Q: What does r2SCAN+rVV10 and r2SCAN give for 3R-Lu$_{2}$CCl$_{2}$?
A: The ν of the strongest IR band is 357 cm⁻¹, the intensity of the strongest IR band is 4401 km/mol, the IR intensity summed over all modes is 5741 km/mol and the wavenumber of the highest-lying longitudinal polar phonon is 590 cm⁻¹.

Task: estimate the r2SCAN+U result for URbO$_{3}$ (space group Pm-3m).
Answer: U–O nearest-neighbor distance 2.17 Å and Rb–O nearest-neighbor distance 3.07 Å